Compound; System; Theory; Remark; E_TS − E_IS [eV]
oxygen vacancy near the SiO2/Si(001) interface; 0.0 Å into the Si from interface 1, total charge 0, reaction: Si-Si + H2 → Si-H + H-Si; HSE06; "one path at one site in one model; the reactants have a lower arrangement; not checked against measurements"; 1.50